Compound, Case, Functional, Mean Sn–O distance to the ligand's sulphuryl O [Å], Mean tin–oxygen distance for coordinated OH⁻ [Å], Average Sn–Ow bond distance [Å], Number of hydrogen bonds donated to outer-sphere water molecules, Number of H-bonds accepted by the solute from the outer waters
[Sn(SO₄)(OH)(H₂O)₂]- (solvent: water), "seesaw, singlet, ligand bound by 1 sulfuryl O; ligand, in any protonation state: sulfate", B3LYP-D4/C-PCM with 12 explicit outer waters, 2.256, 2.107, 2.558, 3, 8